DFT results

rhombohedral Ge<sub>7</sub>Si<sub>2</sub>C (space group R3m) by revTPSS → density of states N(E) averaged over approximately E<sub>F</sub> ± 0.2 eV 0.087 states/eV per atom